Simulation summary

We ran HSE06 on a neutral Y vacancy (13-fold site) in Y9Al3N2 (P-3m1) (28-atom cell, from the pure elements) (remark: doubtful: it includes the strain energy of another functional's geometry) and found that its defect formation energy is 1.55 eV.

We ran SevenNet-l3i5 (machine-learned potential) on neutral interstitial copper in ZrLa6O12 (R-3, #148) (38-atom cell, μ_i = μ_i(pure element)) and found that its defect formation energy is -1.88 eV.

When a neutral rhodium antisite on the vanadium site (next to 8 V) in RhV8 (I4/mmm, #139) (Rh-rich limit, 27-atom supercell) is calculated with r²SCAN+rVV10+SOC (remark: doubtful: it includes the strain energy of another functional's geometry), the defect formation energy is -1.60 eV.

When neutral interstitial lithium in TaKO3 (C2/m, #12) (30-atom cell, μ_i = μ_i(pure element)) is calculated with r2SCAN, the defect formation energy is 0.49 eV.

We ran LDA on a neutral vacancy on the antimony sublattice in Zn2Ba2AsSbF2 (P4mm, #99) (32-atom cell, μ_i = μ_i(pure element)) (remark: doubtful: it includes the strain energy of another functional's geometry) and found that its defect formation energy is 2.30 eV.

We ran MACE-MPA-0 (machine-learned potential) on a neutral silicon antisite on the germanium site (site 6 of 7) in Ge7Si (Pm, #6) (Si-rich limit, 32-atom supercell) and found that its defect formation energy is 0.05 eV.

We ran revTPSS on a neutral aluminum antisite on the titanium site (6-fold site) in Al3Ti3Si2C4 (P-3m1, #164) (48-atom cell, μ_i = μ_i(pure element)) (remark: doubtful: it includes the strain energy of another functional's geometry) and found that its defect formation energy is 2.30 eV.

We ran PBEsol on a neutral vacancy on the hafnium sublattice in PtHfGe (P31m, #157) (27-atom cell, μ_i = μ_i(pure element)) and found that its defect formation energy is 2.52 eV.

When a neutral Ga-on-Cu antisite in PdCuGaO4 (Imma) (28-atom cell, from the pure elements) is calculated with r²SCAN+D3(BJ)-ATM, the defect formation energy is -2.11 eV.

We ran OFR2 on a neutral vacancy on the gallium sublattice (site 3 of 3) in Ga4Pd3PtSr2 (P-4m2, #115) (30-atom cell, μ_i = μ_i(pure element)) (remark: doubtful: it includes the strain energy of another functional's geometry) and found that its defect formation energy is 1.82 eV.

We ran OFR2 on a neutral Rh vacancy (8-fold site) in Mg4Rh3Ni (R-3m) (32-atom cell, from the pure elements) (remark: doubtful: it includes the strain energy of another functional's geometry) and found that its defect formation energy is 1.03 eV.

We ran mBEEF on a neutral Zr vacancy (13-fold site) in Hf5Zr3N2 (C2/c) (40-atom cell, from the pure elements) (remark: doubtful: it includes the strain energy of another functional's geometry) and found that its defect formation energy is 2.77 eV.

We ran SevenNet-l3i5 (machine-learned potential) on a neutral vacancy on the barium sublattice in Pt2BaSb2 (C2/m, #12) (40-atom cell, μ_i = μ_i(pure element)) and found that its defect formation energy is 2.86 eV.

We ran BLYP on a neutral Al vacancy (12-fold site) in UFe4Al8 (C2/m) (26-atom cell, from the pure elements) (remark: doubtful: it includes the strain energy of another functional's geometry) and found that its defect formation energy is 2.08 eV.

When a neutral vacancy on the iridium sublattice in Ni4IrNb (F-43m, #216) (24-atom cell, μ_i = μ_i(pure element)) is calculated with r²SCAN+rVV10, the defect formation energy is 2.90 eV.

We ran BLYP on a neutral vacancy on the calcium sublattice in SnCaAs2O8 (C2/m, #12) (48-atom cell, μ_i = μ_i(pure element)) (remark: doubtful: it includes the strain energy of another functional's geometry) and found that its defect formation energy is 10.69 eV.

We ran r²SCAN-L on neutral interstitial xenon in monoclinic YKRb2F6 (40-atom cell, μ_i = μ_i(pure element)) (remark: doubtful: it includes the strain energy of another functional's geometry) and found that its defect formation energy is 1.40 eV.

We ran r²SCAN+rVV10 on a neutral oxygen self-interstitial in Zn2Hg2OF6 (Fd-3m, #227) (44-atom cell, μ_i = μ_i(pure element)) and found that its defect formation energy is 0.86 eV.

We ran r²SCAN+D3(BJ)+SOC on a neutral Pt-on-Se antisite (site 4 of 4) in Hf3PtSe8 (P-3m1) (48-atom cell, from the pure elements) (remark: doubtful: it includes the strain energy of another functional's geometry) and found that its defect formation energy is 2.12 eV.

When a neutral vacancy on the boron sublattice in Ir3B2 (Fdd2, #43) (Ir-rich limit, 30-atom supercell) is calculated with HSE06 (remark: doubtful: it includes the strain energy of another functional's geometry), the defect formation energy is 1.85 eV.

When a neutral francium self-interstitial in AuFr4Cl3 (Cmmm, #65) (32-atom cell, μ_i = μ_i(pure element)) is calculated with r²SCAN+D4, the defect formation energy is 1.50 eV.

We ran r2SCAN on a neutral vacancy on the titanium sublattice in Cu4Ti3Si2 (P-62m, #189) (27-atom cell, μ_i = μ_i(pure element)) and found that its defect formation energy is 3.07 eV.

We ran PET-OMat-S (machine-learned potential) on a neutral Pd vacancy (site 3 of 4) in ScCr2Pd9 (P4/mmm) (48-atom cell, from the pure elements) (remark: not the ground state) and found that its defect formation energy is 1.63 eV.

When a neutral W vacancy in VW2B2 (P4/mbm) (30-atom cell, from the pure elements) is calculated with r²SCAN+SOC, the defect formation energy is 2.99 eV.